Compound  Symmetry  Case  Functional  Remark  Result
uncharged aqueous species [InCl₃(H₂O)₃]  -  singlet state, distorted octahedral geometry  ωB97M-V/SMD//B3LYP-D4 with no outer waters  -  IAO partial charge of In 1.23 e; average intrinsic atomic orbital (IAO) charge per Cl ligand -0.56 e; ⟨q_IAO⟩ of the H₂O ligands 0.15 e; charge of the most positive hydrogen atom in the intrinsic atomic orbital basis 0.436 e
nickel silicide NiSi₂  Fm3̄m  unsupported (111) film with a thickness of 0.62 nm, made, 6 atomic layers, Si termination top and bottom, bulk-truncated d12(Si–Ni) = 0.78 Å, ordered N adatoms (8 nm⁻²) on the top face only  PBEsol on rescaled r2SCAN geometries  not checked against measurements  nitrogen adsorption energy ΔE_ads per adatom (referenced to ½ N₂, negative if favorable, without zero-point correction) 1.14 eV
amorphous SiO₂ with 4.1 OH/nm²  -  bis(tert-butylimido)bis(dimethylamido)molybdenum adsorbed on a full inhibitor layer of trimethoxy(propyl)silane (bound by Si(nPr)(OMe)3 + H* → SiC5H13O2* + CH4O; 2.8 per nm²), less one molecule per cell,, slab cell with a surface area of 1.45 nm²  r2SCAN+rVV10  one patch of a glass that a learned potential made; the slab has a lower form  shortest distance from the molecule's H to an inhibitor's O 2.38 Å; height of the precursor Mo atom above the topmost heavy atom of the undisturbed layer 0.1 Å; Bader net charge of the adsorbate 0.03 e
dissociative electron capture by gaseous CF₃CH=CF₂ to yield CF₂CHCF₂ and F⁻  -  parent molecule: 1,1,3,3,3-pentafluoropropene  PBE0-D3(BJ)//ωB97X-D3(BJ)  not checked against measurements  thermochemical threshold Eth(0 K) 1.57 eV
polar o-HfO₂ with 3.12% of the cations replaced by Ba and 1.56% of the O sites left vacant as compensation  -  Hf₃₁BaO₆₃ SQS (one configuration), (001) film strained biaxially by -3%, collective polarization reversal with role reversal of polar and spacer layers  DFT-r2SCAN  not checked against measurements  polarization switching barrier 106.4 meV per formula unit; end-point energy difference of the switching path (final minus initial) at fixed dopant arrangement 42.9 meV per formula unit; switched charge density along c divided by two (Ps) 57.1 μC/cm²
Cl substituting for Al at the Σ7 (321)[1̄11] symmetric tilt grain boundary in CsCl-type RuAl  -  areal solute density 1/1.00 nm⁻²  DFT-PBEsol  not checked against measurements  ΔW_sep per solute atom (Rice-Wang), solute at the most stable site of either fracture surface, negative for embrittlement -3.11 eV
(110) surface of tungsten carrying 0.9 F per nm² on the terrace  -  etch step *WOF3 + *F → WOF4(g) (the W is an adatom, and takes F from the terrace), A = 1.13 nm² per surface cell  transition-state theory on rev-vdW-DF2//r2SCAN+rVV10  not checked against measurements; a higher saddle may lie on the way; the products lie above the transition state  log10(k/s⁻¹) for barrier crossing at 25 °C -1.6; log10(k/s⁻¹) for barrier crossing at 250 °C 4.4; log10(k/s⁻¹) for barrier crossing at 600 °C 7.6
Ru (0001), bare  -  reaction HfCp2Me2 → Hf(C5H5)2Me* + Me* (HfCp2Me2 = bis(cyclopentadienyl)dimethylhafnium), slab cell with a surface area of 1.01 nm²  r2SCAN+rVV10  not checked against measurements  ΔE, separated reactants → adsorbed products -3.30 eV
BCl₃ over fluorinated m-HfO₂(001) (7.6 F_br per nm²)  -  undissociated, 0.95 molecules/nm²  rev-vdW-DF2//r2SCAN+rVV10  not checked against measurements; partly dissociated, with a bond stretched by over 18%; one of several forms of this termination; the surface is metastable, as it has a lower form  ΔE_ads (negative means binding) -1.17 eV
initially clean a-InGaZnO₄ with substitutional S_O at an areal density of 6.0 nm⁻²  -  A = 1.16 nm² per surface cell  r2SCAN+rVV10  a rebuilt layer, which a real surface needn't reach; from a provisional projection; one patch of a glass that a learned potential made  initial mean ICOHP of intact In–O backbonds, surface In later bonded to 1 added S -4.04 eV; post-modification mean ICOHP of surviving back bonds to O at surface In bonded to 1 added S -3.78 eV
amorphous carbon-doped silicon oxide (SiCOH) with a methyl/Si molar ratio of two thirds (represented by Si₂₇C₁₈O₄₅H₅₄)  -  one HCl molecule  r2SCAN on r2SCAN+rVV10 geometries  not checked against measurements; the glass is a bond-switching model; in some cells one of the path's saddles is unconfirmed, so the barrier may be too low, or a lower path may be missing, or the top is approximate, as no saddle converged, or what the saddle joins is unconfirmed  5-cell median of the bottleneck energy on the easiest permeation path through the glass, relative to the permeant in vacuum 0.27 eV; 5-cell median of the bottleneck energy on the easiest diffusion path through the glass, relative to the most stable site 0.51 eV
W/Rh(111) (single adatom)  -  -  DFT-PBEsol  the same calculation in r2SCAN+rVV10 missed its lab check on barriers  ΔE_hop, easy direction 0.466 eV
wurtzite GaN  -  Ge replacing Ga (GeGa), q = +1, n_def = 1 × 10²⁰ cm⁻³, no scattering by free carriers  HSE06 (partly with r2SCAN force constants) + T-matrix and Boltzmann transport  the same calculation in r2SCAN missed its lab check on dopants that give free carriers  average phonon-defect relaxation rate 1/τ at 1 THz, mass mismatch only 7.6e-05 ns⁻¹; average phonon-defect relaxation rate 1/τ at 1.5 THz, mass mismatch only 0.00040 ns⁻¹; average phonon-defect relaxation rate 1/τ at 2 THz, mass mismatch only 0.0014 ns⁻¹; average phonon-defect relaxation rate 1/τ at 3 THz, mass mismatch only 0.0088 ns⁻¹; average phonon-defect relaxation rate 1/τ at 4 THz, mass mismatch only 0.050 ns⁻¹; average phonon-defect relaxation rate 1/τ at 6 THz, mass mismatch only 0.24 ns⁻¹
SiHCH₃(a) → CH₃(a) + SiH(a) on the molybdenum (110) surface  -  -  harmonic transition-state theory on r2SCAN+rVV10//rev-vdW-DF2  the same calculation in rev-vdW-DF2 missed its lab check on barriers  log10(kf/s⁻¹) at 200 °C 0.5; log10(kf/s⁻¹) at 300 °C 2.6; log10(kf/s⁻¹) at 400 °C 4.0; log10 of the backward rate constant in site⁻¹ s⁻¹ at 300 °C and unit coverages 2.4
TaCl₄ on N-terminated ε-TaN(101̄1)  -  -  detailed balance with unit sticking on rev-vdW-DF2  this method missed its lab check on binding energies  base-10 logarithm of the desorption rate constant in s⁻¹ at 200 °C -35.4; base-10 logarithm of the desorption rate constant in s⁻¹ at 300 °C -26.0; base-10 logarithm of the desorption rate constant in s⁻¹ at 400 °C -19.5
SiI₄ adsorbed at the bare (110) facet of NiAl  -  undissociated, 1.08 molecules/nm²  r2SCAN+rVV10  at best metastable, as a reacted form is lower in r2SCAN+rVV10  sum of the net atomic Bader charges over the adsorbate -0.11 e; Φ(with adsorbate) − Φ(without adsorbate) -0.49 eV
Zn-substituted TiO₂ in the brookite phase (1 Zn replacing Ti, 1 O vacancy, 16-f.u. cell)  -  minimum-energy configuration among those examined, symmetry P1, at zero applied stress  r2SCAN+rVV10  not checked against measurements; the brookite cell's phonons weren't tested  average distance from Ti to its bonded neighbors 1.934 Å; effective CN of Ti atoms 5.6; average distance from Zn to its bonded neighbors 2.005 Å; effective CN of Zn atoms 5
fluorinated α-Al2O3(0001), with 15.3 bridging F per nm²  -  recoil ejection of O from the surface, single recoil event of 23.24 eV, O knocked outward at 0° to the surface normal, starting 2.07 Å below the highest atom, 4 O-Al bonds to the substrate, 1.37 nm² supercell at 0 K  r2SCAN molecular dynamics  -  displacement of O along the outward surface normal after 3.28 fs 0.54 Å; displacement of O along the outward surface normal after 6.98 fs 1.07 Å; displacement of O along the outward surface normal after 11.73 fs 1.56 Å; displacement of O along the outward surface normal after 19.69 fs 2.06 Å; displacement of O along the outward surface normal after 29.88 fs 2.54 Å; displacement of O along the outward surface normal after 43.42 fs 3.04 Å
Al₈Mo₃ intermetallic  C2/m  Mo-rich by 0.2 at.%, β = 101°  r2SCAN + dilute-defect thermodynamics  this method missed its lab check on diffusion in compounds  Q_eff (E_f + Em) for diffusion via Al vacancies, ∥ a, 300 °C 2.76 eV; effective diffusion activation energy Ea at 300 °C, Al self-interstitial mechanism, a direction, sum of formation and migration energies 5.83 eV
fcc Ir  Fm3̄m  migration of the Ir vacancy, path: a nearest-neighbour hop  DFT-PBEsol  this method missed its lab check  migration barrier at a hydrostatic volumetric strain of -1.5% 2.896 eV; migration barrier at a hydrostatic volumetric strain of +1.5% 2.657 eV; Em at -2% biaxial (111) in-plane strain, most favourable orientation 2.881 eV; Em at +2% biaxial (111) in-plane strain, most favourable orientation 2.442 eV; activation energy for migration in the most favorable orientation, uniaxially stressed along [100] to -1% strain 2.721 eV; activation energy for migration in the most favorable orientation, uniaxially stressed along [100] to +1% strain 2.580 eV
polar o-Hf₀.₅Zr₀.₅O₂ with 18.8% of the cations replaced by Ge  -  zero stress, single Hf₁₃Zr₁₃Ge₆O₆₄ SQS, homogeneous polarization switching via Pbcm, O ions crossing the cation planes  r2SCAN+rVV10  the polar phase is strongly distorted  average displacement of the anions with respect to the cations 0.984 Å; average effective charge carried by an anion during switching -2.03 e
aqueous oxidation of the Si-Ge bond of SiH-Ge at a corner of a ten-atom cage cut from silicon and capped with H, as on a (111) face, with Si elsewhere (a cluster model of SiGe) by HO2⁻  -  multistep oxidation in 1 M etchant with 3 extra explicit solvent waters  ωB97M-V/C-PCM//B3LYP-D4  this method missed its lab check  complexation free energy at 25 °C (reactant complex minus separated reactants) 31.8 kJ/mol; G_rel of the 1st TS (forming Si–O bond, 25 °C, zero at separated reactants) 34.1 kJ/mol; Gibbs free energy of the intermediate (adduct) relative to the separated reactants at 25 °C 1.3 kJ/mol; relative free energy ΔG of transition state 2 (Ge–O formation with rupture of Si–Ge and O–O) at 25 °C with the separated reactants taken as zero 51.9 kJ/mol; product-complex free energy at 25 °C, referenced to the free reactants -385.9 kJ/mol
w-GaN with 50% Sc on the cation sublattice, ordered as complete columns parallel to c  -  variable-cell relaxation to zero stress, Ga₂₄Sc₂₄N₄₈ supercell  r2SCAN+rVV10  not checked against measurements  c-axis longitudinal speed of sound under open-circuit conditions 6.86 km s⁻¹
wurtzite-type AlN with calcium substituted on 8.33% and titanium on 8.33% of the cation sites  -  (0001)-oriented film at -3% biaxial strain, single Al₄₀Ca₄Ti₄N₄₈ special quasirandom structure, monodomain  DFT-r2SCAN  not checked against measurements  C11 378 GPa; C12 171 GPa; C13 122 GPa; C33 371 GPa; C44 87 GPa